First-principles data

Calculations on rhombohedral RbCsS in R3̄m with DFT-HSE06 (remark: doubtful) yield a directionally averaged hole effective mass (harmonic mean) of 2.639 mₑ. Calculations on tetragonal AgK₅O₂Po in P4/mmm with LMBJ (remark: doubtful) yield a directionally averaged hole effective mass (harmonic mean) of 2.721 mₑ. With MS-B86bl, we obtain for tetragonal Sr₄SbPBr₂ in I4̄m2 a directionally averaged hole effective mass (harmonic mean) of 0.749 mₑ and an alloy formation enthalpy from the I41/amd parent compounds Sr₂SbBr and Sr₂PBr of 10.93 meV per atom. Calculations on Sc2ZnSnN4 in Pm with TASK (remark: doubtful) yield a directionally averaged hole effective mass (harmonic mean) of 1.571 mₑ. With DFT-r2SCAN, we obtain for rhombohedral ZnCN₂ (zinc cyanamide) in R3̄m (remark: doubtful) a directionally averaged hole effective mass (harmonic mean) of 0.881 mₑ. Calculations on monoclinic ZnCrO₄ (zinc chromate) in P2/c with LDA+U (remark: doubtful) yield a directionally averaged hole effective mass (harmonic mean) of 1.042 mₑ. Calculations on orthorhombic BaLi₂GeSe₂S₂ in Fmm2 with r2SCAN+SOC yield a directionally averaged hole effective mass (harmonic mean) of 0.898 mₑ. With mBJ, we obtain for Mg3CdO4 in C2/m a directionally averaged hole effective mass (harmonic mean) of 1.408 mₑ. Calculations on cubic LiCsSeO₄ in F4̄3m with MN15-L (remark: doubtful) yield a directionally averaged hole effective mass (harmonic mean) of 2.753 mₑ. With TASK, we obtain for monoclinic SnRbH in P2₁/m (remark: doubtful) a directionally averaged hole effective mass (harmonic mean) of 1.435 mₑ. With rMGGAC, we obtain for tetragonal NbTl₂CsSe₄ in I4̄2m a directionally averaged hole effective mass (harmonic mean) of 0.645 mₑ. With DFT (LDA), we obtain for monoclinic Zn₃AsI₃ in Pm a directionally averaged hole effective mass (harmonic mean) of 0.281 mₑ. Calculations on AcLaTl2Se2S2 in P2/m with HSE12s yield a directionally averaged hole effective mass (harmonic mean) of 0.324 mₑ, a Hill shear modulus of 20.62 GPa, a modulus of elasticity (Hill average) of 52.40 GPa, a largest normal-mode wavenumber at the simulation cell's Brillouin-zone center of 228.6 1/cm, an alloy formation enthalpy from the P2/m parent compounds AcLaTl₂Se₄ and AcLaTl₂S₄ of 3.371 meV per atom and a ν (Hill average) of 0.270. With DFT-r2SCAN, we obtain for SrSiAs2 in I-42d a directionally averaged hole effective mass (harmonic mean) of 0.304 mₑ. With DFT-r2SCAN, we obtain for Ag2CdHfS2Te2 in Fmm2 a directionally averaged hole effective mass (harmonic mean) of 0.592 mₑ. With GLLB-SC, we obtain for monoclinic ZnCd₃Se₃Te in Cm a directionally averaged hole effective mass (harmonic mean) of 0.262 mₑ. Calculations on tetragonal Ga₂LiNaSe₄ in I4̄ with DFT (LDA) yield a directionally averaged hole effective mass (harmonic mean) of 0.475 mₑ. With EV93, we obtain for cubic BaPdF₆ (barium hexafluoropalladate) in Fm3̄m (remark: doubtful) a directionally averaged hole effective mass (harmonic mean) of 7.317 mₑ. Calculations on rhombohedral Cd₅PbS₆ in R3 with DFT-PBEsol yield a directionally averaged hole effective mass (harmonic mean) of 1.301 mₑ, a Hill shear modulus of 11.55 GPa, a modulus of elasticity (Hill average) of 32.21 GPa, an elastic stiffness c11 of 72.44 GPa and an elastic stiffness c12 of 50.55 GPa. Calculations on monoclinic Cd₃MgSeTe₃ in Pm with DFT-r2SCAN yield a directionally averaged hole effective mass (harmonic mean) of 0.275 mₑ. With HLE17, we obtain for trigonal Sn₃S₅Se in P31m a directionally averaged hole effective mass (harmonic mean) of 1.588 mₑ. With rVV10, we obtain for monoclinic AlSc₂GaN₄ in Cm a directionally averaged hole effective mass (harmonic mean) of 0.447 mₑ. Calculations on tetragonal Ag₂SbAlSe₄ in I4̄ with DFT-r2SCAN yield a directionally averaged hole effective mass (harmonic mean) of 0.585 mₑ. Calculations on orthorhombic Cu₂CaO₄ in Pmna with DFT-PBEsol (remark: doubtful) yield a directionally averaged hole effective mass (harmonic mean) of 2.536 mₑ.